DFT results

Compound & Space group & Method & Remark & E_f [eV/atom] \\
\hline
Ag4CuNiSn2 & No. 6 & BLYP & doubtful: it relaxed to a cell whose proportions differ from the given one's by over 8% & 0.15 \\
Mo4Se6TeS & No. 1 & mBEEF & doubtful: it includes the strain energy of another functional's geometry & -0.48 \\
Au2CuZn & No. 123 & r2SCAN+D3(BJ) & doubtful: it includes the strain energy of another functional's geometry & -0.15 \\
CrAg3Te4 & P-43m & r2SCAN & doubtful: it includes the strain energy of another functional's geometry & -0.06 \\
TiV2Mo & No. 71 & MACE-MPA-0 (machine-learned potential) & - & -0.05 \\
TaRhCoCu & No. 216 & PBEsol & - & -0.25 \\
KAcFeH6 & P3m1 & PET-OMat-S (machine-learned potential) & - & -0.33 \\
TiPt2S2Se4 & No. 156 & MS-PBEl & doubtful: it includes the strain energy of another functional's geometry & -0.61 \\
Cd2InSbO6 & R3 & r2SCAN+D3(BJ) & doubtful: it includes the strain energy of another functional's geometry & -1.64 \\
LaAuSTe & R-3m & HSE06+D3(BJ) & doubtful: it includes the strain energy of another functional's geometry & -1.41 \\
CaScCu2Ge2 & No. 164 & AM05 & doubtful: it includes the strain energy of another functional's geometry & -0.58 \\
Sc4Rh8Zn2AlGa & No. 139 & r2SCAN & - & -0.97 \\